Calculations on β-MoGe2 (I4/mmm, tetragonal) ((001) plane strained biaxially by -1%) with PET-MAD-S 1.6 (machine-learned potential) (remark: without LO-TO splitting) yield a highest zone-center phonon frequency of 252 cm-1.

With PET-OMat-S (machine-learned potential), we obtain for ordered Ge0.1Si0.9 (Cm, monoclinic) a shear modulus (Hill average) of 58.76 GPa, a Young's modulus (Hill average) of 143.1 GPa, a Poisson's ratio (Hill average) of 0.217, a Vickers hardness (empirical estimate) of 8.873 GPa, a longitudinal speed of sound in a polycrystal of 7.895 km/s and a transverse speed of sound in a polycrystal of 4.745 km/s.

With HSE06@PBE, we obtain for ordered Sn0.25Si0.25Ge0.5O2 (P2/m, monoclinic) (+3.38% [001]/[010] shear strain) a calculated band gap of 3.2 eV.

Calculations on TiSn3S8 (R-3m, rhombohedral) with GLLB-SC (remark: doubtful) yield a hole mass (harmonic mean over directions) of 1.048 m_e.